First-principles data

Q: What does optB86b-vdW on r²SCAN geometries give for the point defect Re_Mo in molybdenum disilicide (I4/mmm, no. 139) (element-rich limits at μ_i = μ_i(pure element) or where a vacancy formation energy reaches zero, other compounds neglected) (remark: not checked against measurements; may not be converged with the cell's size)?
A: The solution energy (Mo-rich, Re from bulk Re) is 0.36 eV and the solution energy (Si-rich, Re from bulk Re) is -1.01 eV.

Q: What does r²SCAN give for the point defect In_i in vanadium aluminum carbide (P6_3/mmc, no. 194) (remark: not checked against measurements; it pushes an atom of Al off its site)?
A: The solution energy (against bulk In) is 4.43 eV.

Task: estimate the optB86b-vdW on r²SCAN geometries result for the point defect Cr_Zr in zirconium mononitride (Fm-3m, no. 225) (remark: not checked against measurements).
Answer: solution energy (against bulk Cr and bulk Zr) 3.48 eV

Q: What does PBEsol on r²SCAN geometries give for Re on Ru's site in RuSi (Pm-3m) (rich limits set by the pure elements or spontaneous vacancies, ignoring other compounds) (remark: not checked against measurements)?
A: The solution energy (Ru-rich, Re from bulk Re) is 0.18 eV and the solution energy (Si-rich, Re from bulk Re) is -0.74 eV.

Task: estimate the optB86b-vdW on r²SCAN geometries result for Na on Hf's site in HfC (Fm-3m) (rich limits set by the pure elements or spontaneous vacancies, ignoring other compounds) (remark: not checked against measurements).
Answer: solution energy (Hf-rich, Na from bulk Na) 6.53 eV and solution energy (C-rich, Na from bulk Na) 5.11 eV

Task: estimate the PBEsol on r²SCAN geometries result for the point defect Rh_Al in titanium trialuminide (I4/mmm, no. 139) (most stable of the symmetry-inequivalent sites, chemical-potential limits from the pure elements or the onset of spontaneous vacancies, other compounds neglected) (remark: not checked against measurements).
Answer: solution energy (Ti-rich, Rh from bulk Rh) -0.75 eV and solution energy (Al-rich, Rh from bulk Rh) -0.21 eV

Q: What does r²SCAN give for one O atom captured by the N monovacancy in tungsten mononitride (Pm-3m, no. 221) (O coordination: 4 W, incl. E_f(V_N) vs. elemental N, O source: H2O, H2 released) (remark: not checked against measurements)?
A: The solution energy (without zero-point energy) is 0.30 eV and the solution energy (with zero-point energy) is 0.08 eV.

Task: estimate the RPBE on r²SCAN geometries result for Au interstitial in a-Ni55W45 (atom relaxed after insertion at the largest voids, unweighted mean over sites) (remark: not checked against measurements; a learned potential made the glass).
Answer: solution energy (against bulk Au) 0.88 eV

Task: estimate the optB86b-vdW on r²SCAN geometries result for the point defect Na_Mo in molybdenum mononitride (Pnma, no. 62) (element-rich limits at μ_i = μ_i(pure element) or where a vacancy formation energy reaches zero, other compounds neglected) (remark: not checked against measurements; the perfect host can distort, which makes this less sure).
Answer: solution energy (Mo-rich, Na from bulk Na) 0.86 eV and solution energy (N-rich, Na from bulk Na) -0.21 eV

Task: estimate the r²SCAN result for Mn on Al's site in NbAl3 (I4/mmm) (the lowest of the inequivalent sites) (remark: not checked against measurements).
Answer: solution energy (against bulk Mn and bulk Al) 0.73 eV

Task: estimate the HSE06 on r²SCAN geometries result for Rh interstitial in a-GeS2 (charge state q = +2, electron chemical potential at midgap, average over the cells' most stable sites) (remark: not checked against measurements; a learned potential made the glass; the guest binds to a flaw of the glass in some cells; an electronic state is unsure; charge or spin leaves the guest in some cells; the glass settled further in some cells).
Answer: solution energy (against a free Rh atom) -2.98 eV

Task: estimate the DD-PBE0 on r²SCAN geometries result for an added Ti atom in a-SiCN:H (H content 21 at.%) (charge state q = +3, electron chemical potential at midgap, average over the cells' most stable sites) (remark: not checked against measurements; the glass is a bond-switching model; the guest binds to a flaw of the glass in some cells; the glass settled further in some cells).
Answer: solution energy (against a free Ti atom) -3.09 eV

Task: estimate the PBEsol on r²SCAN geometries result for vanadium incorporated on the Ir sublattice in Ir-Al compound IrAl (Pm-3m, no. 221) (remark: not checked against measurements).
Answer: solution energy (against bulk V and bulk Ir) 1.36 eV

Q: What does PBEsol on r²SCAN geometries give for Ca interstitial in a-SiOCN with 11% H (total cell charge 0, mean over cells of the lowest-energy site) (remark: not checked against measurements; the glass is a bond-switching model)?
A: The solution energy (against bulk Ca) is -1.37 eV and the solution energy (against a free Ca atom) is -3.48 eV.

Q: What does PBEsol on r²SCAN geometries give for the point defect Si_Al in Ru-Al compound Ru2Al3 (I4/mmm, no. 139) (lowest-energy inequivalent site) (remark: not checked against measurements)?
A: The solution energy (against bulk Si and bulk Al) is -0.44 eV.

Q: What does PBEsol on r²SCAN geometries give for the point defect Pd_W in tungsten semicarbide (P-31m, no. 162) (remark: not checked against measurements)?
A: The solution energy (against bulk Pd and bulk W) is 1.19 eV.